| Formula | Case | Functional | Remark | Result |
|---|---|---|---|---|
| reaction Ru(dmbd)* → Ru(CH3C(CH)C(CH2)CH3)* + H* on Ru/Si-terminated CsCl-type RuSi(110) precovered with 14.4 Si per nm² | 0.97 nm² cell, dmbd: 2,3-dimethylbutadiene | r²SCAN+rVV10//rev-vdW-DF2 | this method puts whole depositions too far uphill; the surface itself rearranges; an adsorbed state may be short-lived | reaction energy E_rxn, non-interacting separate adsorbates 0.54 eV |
| Ge(110) with one H on each top Ge atom | etch step (*Ge)(*GeH)GeF2 + F(g) → (*GeH)GeF3 + *Ge• (F• breaking the Ge-Ge back bond; once the site has reacted with 1 HF), 1.36 nm² cell | r²SCAN+rVV10 | not checked against measurements | ΔE from the separated reactants to the product -3.52 eV |
| Mo(C6H6)2_ads → Mo(C6H6)_ads + C6H6_ads on Mo2N(001) (β phase, Mo/N surface termination) | - | RPBE//rev-vdW-DF2 | this method puts whole depositions too far uphill; an adsorbed state has a lower form, perhaps behind a barrier | reaction energy E_rxn, non-interacting separate adsorbates -2.18 eV |
| surface reaction SiHCl3* → SiHCl2* + Cl* on nickel-terminated δ-Ni2Si(100) (axes b < a < c) precovered with 13.4 silicon atoms/nm² | 1.05 nm² cell | RPBE//rev-vdW-DF2 | not checked against measurements; the surface itself rearranges | reaction energy E_rxn, non-interacting separate adsorbates -1.37 eV |